HSE06 predicts that a vacancy of Ge next to a vacancy of Si in zinc-blende SiGe (space group F-43m) (an ordered alloy, charge -3, spin 1/2, about C1 symmetry, nucleus: Ge with 3 Si at 2.43 to 2.45 Å, 3.3 Å from the atom with the most spin) (remark: sensitive to the k-mesh; rough, as it's sensitive to the k-mesh; the isotropic part lacks core polarization) has a ⁷³Ge A-tensor principal component with the smallest absolute value of -42.4 MHz, an intermediate-magnitude principal value of the ⁷³Ge hyperfine tensor of -43.2 MHz and a largest-magnitude principal value of the ⁷³Ge hyperfine tensor of -46.8 MHz.